With r2SCAN, we obtain for Be2PbK2F8 (R-3m) a mh (∥ ab) of 4.5 m₀ and a hole eff. mass (c direction) of 8.6 m₀.
With r2SCAN, we obtain for Sr9Cu2Zn4O14 (C2/m) a mh* (∥ b) of 7.1 m₀ and a hole effective mass along [100] of 14 m₀.